Computed values

compound  space group  method  result
Na2MoO2F4  P21/c  r²SCAN  Fröhlich α (holes) 12.3
SrCu₂GeS₄  No. 154  r²SCAN  Fröhlich α (holes) 1.11; polaron binding energy Ep (holes) 30 meV; polaron mass for holes 1.2 m₀
Ca₄Bi₂O₉  No. 165  r²SCAN  Fröhlich α (holes) 4.21; polaron binding energy Ep (holes) 284 meV; polaron mass for holes 14 m₀
calcium zincate (CaZn₂(OH)₆·2H₂O)  -  r²SCAN  Fröhlich α (holes) 7.60
GeSiS₃  No. 14  r2SCAN+rVV10 and r2SCAN  Fröhlich α (holes) 2.49; polaron binding energy Ep (holes) 79 meV; polaron mass for holes 3.7 m₀
Na₃RhCl₆  No. 163  r²SCAN  Fröhlich α (holes) 9.95
beta-Al₂Te₃  No. 14  r2SCAN+rVV10 and r2SCAN  Fröhlich α (holes) 0.970; polaron binding energy Ep (holes) 31 meV; polaron mass for holes 1.8 m₀
Ba₅Re₃O₁₅Cl  No. 185  r²SCAN  Fröhlich α (holes) 11.7